DFT results

MeCHO adsorbed on bare TiN(100) (coverage 0.86 per nm², intact) was studied in r2SCAN+rVV10, where its net QTAIM charge of the adsorbate equals -0.99 e and its adsorbate-induced work function change equals 0.53 eV.